Co2CuAl (C2/c) by DFT-r2SCAN → net magnetization 0.8 μB per atom
PtNi3 (C2/m), (100) surface, 8.5 Å film by DFT-PBE → net magnetization 0.7 μB per atom
VNbAs2Br2 (Cm), sheet, 2 layers by PBE+D3(BJ) → net magnetization 0.2 μB per atom
bcc Fe (Im-3m), (111) surface, 7.2 Å film by PBE+rVV10L → net magnetization 2.4 μB per atom
CoPd (Pmmn), (100) surface, 6.6 Å film by DFT-PBEsol → net magnetization 1.1 μB per atom
NiFe, slab cut parallel to the (110) plane, approx. thickness 10 Å, Ru instead of the outermost Fe by DFT-PBE → net magnetization 1.3 μB per atom
MgMnGe (P4/nmm), (100) surface, 7.8 Å film by vdW-DF-C09 → net magnetization 0.8 μB per atom
NaCrSe2 (R-3m), (11-20) surface, 3.8 Å film by DFT (LDA) → net magnetization 0.8 μB per atom
ScFeCl$_{6}$ (#146) by DFT (LDA) → net magnetization 0.6 μB per atom
Fe$_{3}$Ni$_{3}$Au$_{2}$ (#10) by DFT-PBEsol → net magnetization 1.2 μB per atom
CrMnTe2 (R3m), (11-20) surface, 8.9 Å film by DFT (LDA) → net magnetization 1.9 μB per atom
Sr$_{2}$MoCrO$_{6}$ (#123) by SCAN (remark: not the ground state) → net magnetization 0.3 μB per atom